Computed values

Calculations on tetragonal Hf6Zn4InPb (space group I4/mmm) (under biaxial strain of +3% in the (001) plane) with HSE06 hybrid DFT yield a calculated energy band gap of 0.00 eV.
With r2SCAN meta-GGA, we obtain for cubic ZnNbF6 (space group Fm-3m) an a-axis length of 7.985 Å, a density of 3.552 g/cm3, an average nearest-neighbor distance ⟨dNN⟩ of 1.984 Å, a minimum first-shell distance around Zn of 2.013 Å and a maximum distance from Zn to its first-shell neighbors of 2.013 Å.
With HSE06 hybrid DFT, we obtain for Ta4Ni3 (space group P6/mmm) a volume per atom of 14.6 Å³/atom.
With r2SCAN meta-GGA, we obtain for SiO2 (space group P6322) (-1% uniaxial strain along [1-100]) an effective mass of electrons of 0.57 m0. As measured, SiO2 (amorphous) has an electron mass of 0.5 m_e (film, tunnelling effective mass, thermally grown thin oxide, Fowler-Nordheim tunnelling).
With PET-MAD-S 1.6 (machine-learned potential), we obtain for monoclinic BeCdHgTe3 (space group Cm) a Voigt–Reuss–Hill shear modulus of 18.96 GPa, a VRH Young's modulus of 49.66 GPa, a ν (Hill average) of 0.309, a longitudinal wave velocity of the polycrystalline aggregate of 3.276 km s⁻¹, a S-wave velocity of the polycrystalline material of 1.721 km s⁻¹ and a Debye temperature (elastic) of 183.5 K.
With DFT (PBEsol), we obtain for ScAlO3 (space group P63/mmc) a formation energy per atom of -3.00 eV per atom.
With HSE06@PBE, we obtain for orthorhombic hafnium germanate (space group Cmmm) a calculated energy band gap of 3.44 eV.
Calculations on tetragonal TiVMoGa4 (space group I-4m2) with DFT (PBEsol) yield a density of states within about 0.2 eV of the Fermi energy of 0.648 states/eV per atom.